First-principles data

Task: estimate the PET-OMat-S (machine-learned potential) result for the (110) surface of Heusler TaRu2Al in Fm-3m (8.7 Å film).
Answer: surface energy 2.63 J m⁻²

Task: estimate the MACE-MPA-0 (machine-learned potential) result for a (010)-oriented monoclinic Ni<sub>3</sub>Te<sub>2</sub> surface in P2<sub>1</sub>/m, no. 11 (slab thickness = 11.5 Å).
Answer: surface energy 0.73 J m⁻²